At the DFT (r2SCAN) level, EuAl₂H₈ in C2/m (remark: the magnetic order is undecided) shows a total magnetic moment per atom of 0.64 μ_B/atom.